DFT results

crystal  symmetry  system  theory  remark  result
Ta(CH₃)₃Cl₂* → Ta(CH₃)₂Cl₂* + CH₃* on Ta-precovered, Si-terminated TaSi₂(101̄2) (17.7 Ta/nm²)  -  surface cell area 1.53 nm²  harmonic transition-state theory on RPBE//rev-vdW-DF2  the surface itself rearranges; it may split as it lands; the layer has a lower arrangement that the search missed; the saddle is mainly another motion than the bond's breaking; may be too fast, as any rise to the separated fragments isn't counted  200 °C forward rate constant, log10(k/s⁻¹) 8.6; 300 °C forward rate constant, log10(k/s⁻¹) 9.5; 400 °C forward rate constant, log10(k/s⁻¹) 10.1
amorphous multicomponent oxide with In, Ga and Zn cations in a mole ratio of 2:1:3  -  In atom (bonded to 5 O at 2.05 to 2.26 Å), pristine, quenched model 6  r²SCAN  such values missed their lab check, which had only other elements; a learned potential made the glass  ¹¹⁵In quadrupolar coupling constant C_Q -370 MHz; asymmetry parameter of the nuclear quadrupole interaction 0.29
one adsorbed tungsten atom at a step with a triangular microfacet (B type) on the (0001) surface of rhenium  -  -  transition-state theory on RPBE with r2SCAN+rVV10's prefactor  the same calculation in r2SCAN+rVV10 missed its lab check on barriers; the prefactor is assumed, and may be tenfold off  exchange-mediated step-descent rate per path, 25 °C 0.0065 s⁻¹; exchange-mediated step-descent rate per path, 100 °C 5.4 s⁻¹; exchange-mediated step-descent rate per path, 250 °C 11000 s⁻¹; exchange-mediated step-descent rate per path, 400 °C 790000 s⁻¹
stibnite Sb₂S₃  Pnma  In replacing Sb (In_Sb), Wyckoff 4c, CN = 5 (S), d_avg = 2.70 Å  DD-RSH-CAM  -  shortest In–S bond length, q = 0 2.49 Å; Δr(In) from the lattice site, q = 0 0.38 Å; shortest In–S bond length, q = -2 2.88 Å; Δr(In) from the lattice site, q = -2 0.47 Å
glassy Al₃O₃N  -  reaction Al-N + HCl → Al-Cl + H-N of one molecule with one Al-N bond, Al–N 1.84 Å, one bond taken as typical, target Al linked to 1 O and 3 N, outgoing N linked to 4 Al at 102°/107°/118° to the bond  PBE0-D3(BJ) on r2SCAN+rVV10 geometries  the same calculation in r2SCAN+rVV10 missed its lab check on reaction energies; a learned potential made the glass; other bonds change too; the search is unsure in glasses with a metal; the molecule falls apart with no barrier; the attacked bond doesn't fully break; includes a lasting rearrangement of the glass  energy change on reaction, starting from the free gas and the gas-free glass (negative when favoured) 1.80 eV
Zr(NMe2)4 adsorbed on a free monolayer of WSe2  -  molecular adsorbate, areal density 0.66 nm⁻²  r2SCAN+rVV10  -  distortion energy of the surface on adsorption 0.00 eV; adsorbate preparation energy 0.19 eV; interaction energy between the deformed adsorbate and the deformed surface -0.95 eV; nonlocal correlation contribution to the adsorption energy (dispersion) -0.72 eV
diffusion of the substitutional Si–V_Ni complex along the [11̄0]-axis Σ3 (112) symmetric tilt grain boundary of NiAl (CsCl type)  -  -  PBEsol  not checked against measurements; the defect's lowest form includes an antisite, and might come apart  energy change on moving the defect from bulk NiAl to the boundary (negative if energetically favourable) -0.71 eV
hydrogen loss from adsorbed SiH₃OCH(CH₃)₂ (SiH₃OCH(CH₃)₂* → SiH₂OCH(CH₃)₂* + H*) on the Si/Ti-terminated C54-TiSi₂(131) slab with bulk axes a < b < c  -  -  optB88-vdW//rev-vdW-DF2  the same calculation in rev-vdW-DF2 missed its lab check  activation energy from the adsorbed reactant 0.01 eV; transition-state energy referenced to the vapor-phase reactant -1.88 eV